We ran r2SCAN+rVV10 on the band of the O-H stretch of weakly hydrogen-bonded OH bonded to Hf and three Mg (the lower in wavenumber of 2 such; one mode per cell) at the reacting site after the step O-H* + Hf(NMe2)4 → O-Hf(NMe2)3* + HNMe2 on MgO(111) hydroxylated to 13.1 bridging OH per nm² (cell area 0.9 nm²) (remark: not checked against measurements; the product may have lower forms) and found that its infrared intensity per cell for polarization perpendicular to the surface is 1.5 km/mol.